{"formula": "GeSe", "case": "2D sheet, uniaxial strain ε_xx = +1.5%, x ∥ shortest lattice vector", "xc": "DFT-PBEsol", "electron affinity (EA) [eV]": 3.54}